Calculated properties

## CaN6 (space group Fddd, #70), -1.2% equibiaxial strain in (100)
B3PW91 results
computed direct band gap: 5.068 eV